Simulation summary

Task: estimate the ωB97M-V/SMD//B3LYP-D4 result for the second intermediate in the aqueous cleavage of the Si-Si bond of Si(OH)3-SiH2SiH3 (a cluster model of silicon) by F⁻ (3 further explicit waters, etchant at 1 mol/L, associative path; at this point: with the bond broken and a new group on the center).
Answer: partial charge on the central Si from IAO population analysis 1.98 e, leaving Si atom charge (IAO) -0.34 e and Wiberg bond index (WBI) for the new Si-F bond 0.61

Task: estimate the r2SCAN with semicore states result for an O atom (bonded to 2 In and 1 Ga at 1.81 to 2.14 Å) in In-Ga-Zn oxide (amorphous, 3:2:1 metal atomic ratio) (defect-free, quenched sample 7) (remark: such values missed their lab check; a learned potential made the glass).
Answer: ¹⁷O NMR quadrupolar coupling parameter C_Q 5.21 MHz

Task: estimate the LAK on r2SCAN geometries result for an O atom (bonded to 2 Ga and 1 Zn; 2.74 Å from the defect) at interstitial H (charge -1; as H on metal; nearest metals Zn at 1.6 Å, Zn at 2.0 Å, Zn at 3.2 Å, Ga at 3.2 Å and Zn at 3.5 Å) in amorphous gallium-zinc oxide (1:1 Ga:Zn) (remark: such values missed their lab check; a learned potential made the glass; usually not the lowest form at this charge).
Answer: ¹⁷O NMR quadrupolar coupling parameter C_Q 4.59 MHz

Q: What does r2SCAN on HSE06 geometries give for As on Si's site next to vanadium (V, which isn't a vacancy) on Si's site in 4H-SiC (space group P63mc) (4H polytype, charge 0, spin 1, on the hexagonal site of Si and the quasi-cubic site of Si, about Cs symmetry, nucleus: Si with 4 C at 1.85 to 1.91 Å, 3.01 Å from the atom with the most spin)?
A: The spin density integrated over the atom's Voronoi cell is 0.010 electrons.

Task: estimate the ωB97M-V/SMD//B3LYP-D4 result for the first transition state in the aqueous cleavage of the Si-Si bond of SiF2-Si on an edge of a ten-atom cage cut from silicon and capped with H, as on a (100) face (a cluster model of silicon) by HF with H3O⁺ (3 further explicit waters, etchant at 1 mol/L, its parts already together, associative path; at this point: Si-F forms and H transfer).
Answer: Wiberg bond order between the central Si and the leaving Si 0.93, partial charge on the central Si from IAO population analysis 1.16 e, leaving Si atom charge (IAO) -0.02 e and Wiberg index for the partially formed Si-F bond 0.18

Q: What does r2SCAN+rVV10 give for a shorted MIM capacitor with a wurtzite Al0.67Sc0.33N(0001) dielectric and Mo(110) electrodes (8 cation planes thick, ordered alloy with zigzag chains of the rarer cation, bcc Mo strained to fit the film, abrupt single-domain model, with 1/3 N removed and 1/3 O added for each outermost cation at its top interface) (remark: not checked against measurements; such voltages were far off in lab checks, mostly with the wrong sign)?
A: The built-in bias from the top-minus-bottom electron barrier difference at zero electric displacement is -0.26 V.

Q: What does r2SCAN molecular dynamics give for a primary Sb recoil in gallium antimonide (GaSb) (space group F-43m) (bonded to 4 Ga, 144-atom cell at 0 K, kicked about 3° off [110], 33° from pointing at a bonded neighbour, on a line that passes 0.2 Å from the Sb atom 4.3 Å ahead, one trajectory after a recoil of 15.7 eV)?
A: The time at which the potential energy reaches its maximum is 227.3 fs, the displacement of the primary knock-on atom from its lattice site at maximum potential energy is 3.04 Å, the d_min(Ga–Ga) reached in the cell is 2.38 Å, the Ga–Sb distance of closest approach in the simulation cell is 2.02 Å and the d_min(Sb–Sb) reached in the cell is 2.39 Å.

Q: What does HSE give for In on Al's site near the interface of Al2O3 on As-terminated In0.5Ga0.5As(001) (0.4 Å into the amorphous Al2O3 from interface 1, the upper As-terminated (001) face of In0.5Ga0.5As against Al2O3, at a site bonded to 4 O) (remark: one site in one model; shallow levels aren't counted; includes a wider rearrangement of the stack)?
A: The thermodynamically stable charge state for E_F at the In0.5Ga0.5As valence band maximum is 0.00 e and the lowest-energy charge state with the Fermi level at the In0.5Ga0.5As CBM is -2 e.